A Hf atom (bonded to 5 O at 1.96 to 2.16 Å; 2.2 Å from the defect's centre; 2.1 Å into the amorphous HfO2 from the interface) at an O vacancy (charge +2; 4.2 Å into the amorphous HfO2 from the interface) in a stack of HfO$_2$ (amorphous) on WSe$_2$ (monolayer) was studied in PBEsol ΔSCF on HSE06+D3(BJ) geometries (remark: atoms' shifts narrowly missed their lab check; one small model of the interface; atoms move off their sites; the frozen core made Hf's shifts 21% too large in test molecules), where its defect-induced shift in the Hf 4f binding energy of the same atom equals 0.57 eV, its Hf 4f chemical shift due to initial-state effects, relative to the same atom in the defect-free system equals 0.58 eV and its final-state contribution to the Hf 4f core-level shift relative to the same atom without the defect equals -0.01 eV.
Within LC-ωPBE-D3(BJ)/SMD//B3LYP-D4, hydrolysis of the Ge–O bond in the SiGe cluster model Ge(SiH$_3$)$_3$-OH by H2O in aqueous solution (model with 3 extra explicit waters, reacting directly in pure water without forming an adduct) (remark: this method missed its lab check) is found to have a Gibbs energy of activation at 25 °C taken as the largest increase from the reactants or any preceding minimum of 108.3 kJ mol⁻¹ and a per-bond log10 TST rate (rate in s⁻¹) in water alone at T = 25 °C of -6.2.
The nearest metal to an H on metal at an O vacancy holding one H (charge +1) in amorphous phase of In-Ga-Zn-O with 1:3:6 cation stoichiometry was studied in HSE06 on r²SCAN geometries (remark: such values missed their lab check; a learned potential made the glass; some sites include a lasting rearrangement of the glass), where its largest magnitude of the ⁷¹Ga quadrupole coupling constant C_Q over 13 sites where the metal is Ga equals 28.8 MHz and its 1σ scatter in the magnitude of C_Q(⁷¹Ga) over 13 sites occupied by Ga equals 6.8 MHz.
Within RPBE//rev-vdW-DF2, RuCl2(CO)3 adsorbed on Al-terminated RuAl(100) precovered with 1.9 CH3CH(CH2)CH3 per nm² (1.07 nm² cell) (remark: the same calculation in rev-vdW-DF2 missed its lab check on clean surfaces; it may split as it lands) is found to have a binding energy to the surface (negative if bound) of -2.75 eV.